Q: What does r²SCAN give for an O atom (bonded to 2 In, 1 Ga and 1 Zn; 2.78 Å from the defect) at interstitial H (charge -1; as a hydroxyl; nearest metals Ga at 2.4 Å, Zn at 2.7 Å, In at 2.7 Å, Ga at 2.9 Å and Ga at 3.0 Å) in amorphous-phase InGaZnO4 (remark: not checked against measurements; a learned potential made the glass; metals trap two of the electrons, and in HSE06 such forms are almost never as stable as charge +1; includes a lasting rearrangement of the glass; without the cell's charged background, about 0.2 eV higher per unit of positive charge; with the core hole its sign may differ)?
A: The O 1s binding energy shift without final-state effects, relative to the O average in the defect-free film is 0.90 eV and the O 1s binding energy shift in the initial-state approximation, relative to the same atom without the defect is 0.21 eV.